crystal, space group, case, functional, remark, result
elementary step Co(acac)2* + O* → Co(CH₃C(O)CHC(CH₂)O)(acac)* + OH* over Co(0001), -, acac: acetylacetonate, rev-vdW-DF2, this method puts whole depositions too far uphill, reaction energy (each species adsorbed separately) -0.06 eV
"freestanding (010)-oriented ZrO₂ thin film 4 cation layers thick, cut from the ferroelectric orthorhombic Pca2_1 phase", -, "polar axis along c, 2 O per surface replaced by 2 F each, per 27 Å² cell", LDA on r2SCAN+rVV10 geometries, not checked against measurements, energy of the crystal that it was cut from relative to the bulk monoclinic (P21/c) phase 40.1 meV per cation
amorphous In-Al-Zn oxide (In:Al:Zn = 1:1:1), -, -, DFT (r2SCAN), a learned potential made the glass; not checked against measurements, mean In-O bond length 2.172 Å; mean Al-O bond length 1.796 Å; mean Zn-O bond length 2.008 Å; mean coordination number of In 5.31; mean coordination number of Al 4.24; mean coordination number of Zn 4.14
unimolecular gas-phase decomposition of Bi(SiH₃)₃ to Bi(SiH₃)₂ + SiH₃, -, -, CCSD(T)//ωB97X-D3(BJ), not checked against measurements, bond dissociation energy at 0 K 2.21 eV
interstitially incorporated In in amorphous Si₃N₄, -, E_F = E_CBM − E_g/2, DFT (r2SCAN), not checked against measurements; a learned potential made the glass; the guest binds to a flaw of the glass in some cells, most stable charge state 1 e
gaseous NiCl2(SMe2)⁺, -, "doublet, cation of: dichloro(dimethyl sulfide)nickel", ωB97X-D3(BJ), a ground state's spin is unsure, Hirshfeld charge on the Ni atom 0.37 e; Hirshfeld charge on each Cl atom -0.06 e; Hirshfeld charge on the dimethyl sulfide ligand 0.74 e; Hirshfeld spin population on the Ni atom 1.09; Hirshfeld spin population on each Cl atom 0.09; Hirshfeld spin population on the dimethyl sulfide ligand -0.26
biaxially strained (−3.0%) clean Si(001)-(2×1), -, "reaction Pb (adatom) + Si (top layer) → Pb (top layer) + Si (adatom) (an adatom's exchange into the top layer), A = 2.22 nm² per surface cell", RPBE//r2SCAN+rVV10, not checked against measurements, reaction energy 0.48 eV
TaC, Fm-3m, Niᵢ diffusion, DFT (r2SCAN), -, Bader charge of Ni (in the lowest state) 0.02 e; magnetic moment of Ni (in the lowest state) 0.0 μB; relaxation volume (in the lowest state) 14.9 Å³; shortest Ni-C distance (in the lowest state) 1.95 Å; shortest Ni-Ta distance (in the lowest state) 2.27 Å
S substituting for Si at the coincidence interface of tetragonal WSi2(110) with Si-terminated 3C-SiC(111), -, "one solute atom per 0.71 nm², matched at 4:9 surface cells, rotated by 0.2°, SiC strained by -1.7% and -2.5%", RPBE, "the same calculation in r2SCAN missed its lab check; an idealized interface, with no sites tried inside the SiC; includes a transfer of charge that parted faces wouldn't have", Rice-Wang change in the work of separation per solute atom (negative if embrittling) (solute on the SiC fracture surface) -1.29 eV
gas-phase DEA channel Ru(OAc)₃ + e⁻ → Ru(OAc)₂⁻ + OAc, -, -, ωB97M-V//ωB97X-D3(BJ), not checked against measurements, thermochemical threshold energy at 0 K 2.22 eV
amorphous Al₂O₃ with 7.2 OH per 100 Å² of surface, -, "reaction [C6H6N]* + WF6 → F* + [C6H6N]WF5 at a full inhibitor layer of aniline (bound by aniline + OH* → C6H6N* + H2O; 4.5 per nm²), A = 1.11 nm² per cell", rev-vdW-DF2//r2SCAN+rVV10, not checked against measurements; one patch of a glass that a learned potential made; the slab has a lower form, reaction energy (from the separated reactants to the separated products) 0.66 eV
bare TiN(100), -, "surface N atom (bonded to 5 Ti, and to Si of the adsorbate; 0.3 Å above the adsorbate-free surface's top heavy atom) beside intact adsorbed Si2Cl6, coverage 0.86 per nm²", RPBE ΔSCF on r2SCAN+rVV10 geometries, "its lab check passed, but had no case like this; partly dissociated, with a bond stretched by over 18%", "core-level N 1s binding energy (from the Fermi level, calibrated to one measured line) 397.26 eV; core-level N 1s binding-energy shift (relative to the substrate's own line) 0.04 eV"